Simulation summary

the gas-phase reaction ZrCl3(OiPr) → ZrHCl3 + Me2CO was studied in PBE0-D3(BJ) (remark: a structure keeps a stray imaginary mode), where its magnitude of the transition state's imaginary frequency equals 80 cm-1, its C-H distance in the transition state (breaking bond) equals 2.400 Å, its Zr-O distance in the transition state (breaking bond) equals 2.215 Å and its Zr-H distance in the transition state (forming bond) equals 1.859 Å.
An O atom (bonded to 2 In and 1 Ga; to 2 In and 2 Ga without the defect; 3.87 Å from the defect) at an O vacancy holding two H (charge +2; as one H on metal and a hydroxyl; the missing O was bonded to 2 In and 1 Ga; nearest metals Ga at 1.9 Å, In at 2.3 Å, In at 2.3 Å, Ga at 3.6 Å and In at 3.7 Å) in amorphous In-Ga-O with In:Ga = 1:1 was studied in LAK on r2SCAN geometries (remark: such values missed their lab check; a learned potential made the glass), where its quadrupole coupling C_Q of ¹⁷O equals 4.86 MHz.
Within r²SCAN, near-interfacial V_O defect containing 2 added H atoms, a-Al₂O₃ on a-InGaZnO₄ (0.2 Å into the amorphous InGaZnO4 from interface 1) (remark: one site in one model; the glass itself may hold the carrier; the passivant doesn't stay bonded at the defect; an unsure charge correction; its depth differs with its charge; the same calculation in HSE06 missed its lab check) is found to have a transition level above valence band of amorphous InGaZnO4 (+4/+2) of 1.46 eV.
The reaction O-H* + Hf(NMe2)4 → O-Hf(NMe2)3* + HNMe2 (Hf(NMe2)4 = tetrakis(dimethylamido)hafnium) at a full inhibitor layer of hexanethiol (bound by HexSH + OH* → C6H13S* + H2O; 4.2 per nm²), less one molecule per cell, on a-HfO₂ slab with 6.7 surface OH per nm² (1.19 nm² cell) was studied in ωB97M-V//r2SCAN+rVV10 (remark: not checked against measurements; an unconfirmed saddle; one patch of a glass that a learned potential made), where its transition-state energy (relative to the separated reactants) equals 0.51 eV, its activation barrier (from the adsorbed state) equals 1.42 eV and its shift of the transition-state energy by the inhibitor (inhibited less uninhibited surface, each at its best site) equals 2.64 eV.